Simulation summary

At the HISS level, a (001) film of Ba2CuP2O8 (about 13 Å thick, with S for the outermost O) shows an ionization energy of 7.6 eV.
As measured, KBr (Fm-3m) has an ionisation energy of 8.37 eV (photoelectric threshold). According to WC, the (001) surface of rock-salt KBr in Fm-3m (9.8 Å film) has an ionization energy of 6.0 eV.
According to r²SCAN, L-Mg2NF (001) (t_film = 10.0 Å) has an ionization energy of 4.2 eV.
According to HSE, Ti substituting for Sc in a sheet of ScI3 (1 in 8) has an ionization energy of 6.7 eV.
According to GGA-PBEsol, Al3AsSb2 (100) in I-4m2, No. 119 (t_film = 10.6 Å) has an ionization energy of 4.9 eV.
At the r²SCAN+D3(BJ)-ATM level, rubidium metaphosphate (001) in P21/c, No. 14 (t_film = 12.0 Å) shows an ionization energy of 6.4 eV.
According to LDA, SnGe4C (010) in Cm, No. 8 (t_film = 7.6 Å) has an ionization energy of 4.6 eV.
According to HISS+SOC, Lu2ZrO5 (110) in Cmcm, No. 63 (t_film = 7.6 Å) has an ionization energy of 7.2 eV.
At the r²SCAN+D3(BJ) level, caesium borohydride (001) in F-43m, No. 216 (t_film = 3.6 Å) shows an ionization energy of 6.6 eV.
According to vdW-DF-cx, antimony oxysulfide (110) in Cmc21, No. 36 (t_film = 3.7 Å) has an ionization energy of 5.6 eV.
According to HSEsol, BaCaZnAs2 (110) in Cmc21, No. 36 (t_film = 4.2 Å) has an ionization energy of 3.6 eV.
At the HSE level, the (110) surface of Cs2LuAgF6 in Fm-3m (9.7 Å film) shows an ionization energy of 7.1 eV.